First-principles data

* V6NO (R-3): DFT-PBEsol density of states within about 0.2 eV of the Fermi level 0.858 states/eV per atom
* B2 VRu (Pm-3m), under 8 GPa pressure: DFT-PBEsol density of states within about 0.2 eV of the Fermi level 1.529 states/eV per atom, mean Fermi velocity 3.245 10⁵ m/s
* CaYPd<sub>5</sub>AsP (P4mm): DFT (r2SCAN) density of states within about 0.2 eV of the Fermi level 0.216 states/eV per atom
* W3MoSi2 (Fmm2), +2% uniaxial strain along [100]: BEEF-vdW density of states within about 0.2 eV of the Fermi level 0.650 states/eV per atom, energy relative to the unstrained cell 5.532 meV/atom, uniaxial stress, positive in tension 5.931 GPa